[r2SCAN] monoclinic EuThPd2 intermetallic (P21/m, no. 11), 151Eu Mössbauer spectrum: Eu Mössbauer shift δ (w.r.t. EuF3) = -5.8 mm/s, e²qQ for Eu = 3.61 mm/s, electric field gradient (EFG) V_zz at europium nuclei = 2.88 ×10²¹ V/m², EFG asymmetry (Eu) = 0.55
[r2SCAN+rVV10] monoclinic YAgMgTe3 (yttrium silver magnesium telluride) (P21/m, no. 11): mean atomic volume = 27.1 Å3/atom
[r2SCAN] TlY(CO3)2 (C2/c): electric field gradient (EFG) V_zz at thallium nuclei = -4.84 ×10²¹ V/m², EFG asymmetry (Tl) = 0.87, electric field gradient (EFG) V_zz at yttrium nuclei = -5.52 ×10²¹ V/m², EFG asymmetry (Y) = 0.69, electric field gradient (EFG) V_zz at carbon nuclei = 2.84 ×10²¹ V/m², EFG asymmetry (C) = 0.21
[r2SCAN] monoclinic C2N3Rb (P21/c, no. 14): 4p-projected electron count per Rb site in the occupied bands = 6.0, Rb 4p-band center vs. VBM (occupied states) = -9.31 eV, 2p-projected electron count per C site in the occupied bands = 2.0, C 2p-band center vs. VBM (occupied states) = -5.13 eV, 2p-projected electron count per N site in the occupied bands = 3.8, N 2p-band center vs. VBM (occupied states) = -3.01 eV
[r2SCAN] hexagonal TaCo3B2 (tantalum cobalt boride) (P6/mmm, no. 191): electric field gradient (EFG) V_zz at tantalum nuclei = -19.1 ×10²¹ V/m², EFG asymmetry (Ta) = 0.00, Ta NQCC (absolute value) = 1464 MHz, highest Ta NQR frequency = 314 MHz, electric field gradient (EFG) V_zz at cobalt nuclei = -0.26 ×10²¹ V/m², EFG asymmetry (Co) = 0.77
[r2SCAN+U+rVV10] FeClF6 (P21): average Bader volume of Fe = 7.2 Å³, average Bader volume of Cl = 15.5 Å³, average Bader volume of F = 14.1 Å³
[r2SCAN] tetragonal Sc4Pt intermetallic (I4/m, no. 87): ρλ product along the least favorable axis = 51.4 ×10⁻¹⁶ Ω m²
[r2SCAN] tetragonal TiTaNbRh intermetallic (P4mm, no. 99): reflectivity for light of wavelength 450 nm = 49 %, reflectivity for light of wavelength 550 nm = 58 %, reflectivity for light of wavelength 633 nm = 63 %, reflectivity for light of wavelength 650 nm = 64 %